Computed values

Crystal & Symmetry & Method & Result \\
\hline
HgSeTe$_{2}$Zn$_{2}$ & P3m1, #156 & Stillinger-Weber (force field) & arithmetic mean of the Voigt and Reuss shear moduli 20.21 GPa; E$_{Hill}$ 54.07 GPa; C$_{11}$ 78.44 GPa; C$_{12}$ 40.75 GPa; C$_{13}$ 41.68 GPa; C$_{33}$ 97.40 GPa \\
AgCu$_{4}$Y & F$\bar{4}$3m, #216 & PET-OMat-S (machine-learned potential) & arithmetic mean of the Voigt and Reuss shear moduli 30.40 GPa; E$_{Hill}$ 82.68 GPa; C$_{11}$ 137.2 GPa; C$_{12}$ 79.18 GPa; C$_{44}$ 31.38 GPa; Poisson's ratio (Voigt–Reuss–Hill average) 0.360 \\
Ba$_{4}$O$_{12}$PbZr$_{3}$ & Im$\bar{3}$m, #229 & SevenNet-l3i5 (machine-learned potential) & arithmetic mean of the Voigt and Reuss shear moduli 80.23 GPa; E$_{Hill}$ 202.8 GPa; C$_{11}$ 263.9 GPa; C$_{12}$ 83.09 GPa; C$_{44}$ 74.07 GPa; Poisson's ratio (Voigt–Reuss–Hill average) 0.264 \\
K$_{5}$PS & P4/mmm, #123 & SevenNet-l3i5 (machine-learned potential) & arithmetic mean of the Voigt and Reuss shear moduli 9.56 GPa; E$_{Hill}$ 24.14 GPa; C$_{11}$ 31.83 GPa; C$_{12}$ 8.39 GPa; C$_{13}$ 11.92 GPa; C$_{33}$ 24.65 GPa \\
B$_{3}$CZr$_{4}$ & P2/m, #10 & MACE-MPA-0 (machine-learned potential) & arithmetic mean of the Voigt and Reuss shear moduli 85.86 GPa; E$_{Hill}$ 217.1 GPa; Poisson's ratio (Voigt–Reuss–Hill average) 0.264; longitudinal sound velocity v$_{l}$ (polycrystalline) 6.656 km s⁻¹; S-wave velocity of the polycrystalline material 3.767 km s⁻¹; elastic Debye temperature θ$_{D}$ 517.0 K \\
Hf$_{3}$PdRu$_{2}$ & P4/mmm, #123 & MACE-MPA-0 (machine-learned potential) & arithmetic mean of the Voigt and Reuss shear moduli 54.16 GPa; E$_{Hill}$ 146.0 GPa; C$_{11}$ 251.6 GPa; C$_{12}$ 107.8 GPa; C$_{13}$ 132.8 GPa; C$_{33}$ 194.8 GPa \\
GaHf$_{4}$P & I422, #97 & SevenNet-0 (machine-learned potential) & arithmetic mean of the Voigt and Reuss shear moduli 45.36 GPa; E$_{Hill}$ 123.2 GPa; C$_{11}$ 212.9 GPa; C$_{12}$ 109.8 GPa; C$_{13}$ 125.4 GPa; C$_{33}$ 162.5 GPa \\
Be2SSe & I-42d & PET-OMAD-S (machine-learned potential) & arithmetic mean of the Voigt and Reuss shear moduli 56.87 GPa; E$_{Hill}$ 139.1 GPa; C$_{11}$ 137.6 GPa; C$_{12}$ 56.47 GPa; C$_{13}$ 57.14 GPa; C$_{33}$ 137.5 GPa \\
stannite Cu$_{2}$GeHgTe$_{4}$ & - & SevenNet-0 (machine-learned potential) & arithmetic mean of the Voigt and Reuss shear moduli 11.59 GPa; E$_{Hill}$ 32.30 GPa; C$_{11}$ 62.82 GPa; C$_{12}$ 47.07 GPa; C$_{13}$ 45.57 GPa; C$_{33}$ 56.62 GPa \\
O$_{3}$PdSr & P6$_{3}$22, #182 & SevenNet-0 (machine-learned potential) & arithmetic mean of the Voigt and Reuss shear moduli 29.19 GPa; E$_{Hill}$ 78.30 GPa; C$_{11}$ 117.5 GPa; C$_{12}$ 72.33 GPa; C$_{13}$ 58.73 GPa; C$_{33}$ 125.5 GPa \\
PtSeSr$_{2}$ & P4/mmm, #123 & DFT (PBEsol) & arithmetic mean of the Voigt and Reuss shear moduli 25.18 GPa; E$_{Hill}$ 64.16 GPa; C$_{11}$ 78.73 GPa; C$_{12}$ 47.39 GPa; C$_{13}$ 16.12 GPa \\
GeO$_{4}$Ti & Cmmm, #65 & PET-OMAD-S (machine-learned potential) & arithmetic mean of the Voigt and Reuss shear moduli 110.0 GPa; E$_{Hill}$ 282.9 GPa; Poisson's ratio (Voigt–Reuss–Hill average) 0.286; longitudinal sound velocity v$_{l}$ (polycrystalline) 8.428 km s⁻¹; S-wave velocity of the polycrystalline material 4.617 km s⁻¹; elastic Debye temperature θ$_{D}$ 713.9 K \\
Al$_{2}$CaS$_{4}$ & I422, #97 & PET-OMAD-S (machine-learned potential) & arithmetic mean of the Voigt and Reuss shear moduli 24.65 GPa; E$_{Hill}$ 61.79 GPa; C$_{11}$ 58.14 GPa; C$_{12}$ 28.99 GPa; C$_{13}$ 20.17 GPa; C$_{33}$ 139.2 GPa \\
C$_{3}$SiTaW & P3m1, #156 & PET-OMat-S (machine-learned potential) & arithmetic mean of the Voigt and Reuss shear moduli 63.00 GPa; E$_{Hill}$ 171.7 GPa; C$_{11}$ 308.0 GPa; C$_{12}$ 139.3 GPa; C$_{13}$ 143.6 GPa; C$_{33}$ 421.3 GPa \\
Se$_{2}$TeZn$_{3}$ & Imm2, #44 & PET-MAD-S 1.6 (machine-learned potential) & arithmetic mean of the Voigt and Reuss shear moduli 27.70 GPa; E$_{Hill}$ 71.11 GPa; Poisson's ratio (Voigt–Reuss–Hill average) 0.283; longitudinal sound velocity v$_{l}$ (polycrystalline) 4.109 km s⁻¹; S-wave velocity of the polycrystalline material 2.259 km s⁻¹; elastic Debye temperature θ$_{D}$ 257.9 K \\
CuVZr & Imma, #74 & PET-OMat-S (machine-learned potential) & arithmetic mean of the Voigt and Reuss shear moduli 44.27 GPa; E$_{Hill}$ 117.8 GPa; Poisson's ratio (Voigt–Reuss–Hill average) 0.331; longitudinal sound velocity v$_{l}$ (polycrystalline) 4.962 km s⁻¹; S-wave velocity of the polycrystalline material 2.495 km s⁻¹; elastic Debye temperature θ$_{D}$ 330.5 K \\